| Formula | Case | Theory | Remark | Piezoelectric strain coefficient d33 [pm/V] | Piezoelectric strain coefficient d31 [pm/V] | Piezoelectric strain coefficient d15 [pm/V] | Effective piezoelectric coefficient d33,f of a clamped film along c [pm/V] |
|---|---|---|---|---|---|---|---|
| In-doped wurtzite Ga₀.₇₅Sc₀.₂₅N with In on 2.08% of cation sites | no applied stress, one SQS realization with cell contents Ga₃₅Sc₁₂InN₄₈, uniformly poled (one domain) | r²SCAN+rVV10 | this method missed its lab check | 8.9 | -3.6 | -3.6 | 5.64 |